r2SCAN+rVV10 predicts that an Al atom (in C2H6Al; bonded to 2 C, and to O of the surface) of reacted AlMe3 (split into C2H7AlO (with OH from the slab, with no bond to the surface) and CH3 (on Si)) on Si0.5Ge0.5(100) with OH and H coadsorbed at the Si and Ge sites, respectively, of every dimer, on alternate sides of the row (surface coverage 0.82 nm⁻²) (remark: one random arrangement of the alloy; other products may be lower) has a shortest bond length Al-C of 1.95 Å, a longest bond length Al-C of 1.96 Å, a bond length Al-O (to the surface) of 1.74 Å and a height above the adsorbate-free surface's top heavy atom of 1.3 Å.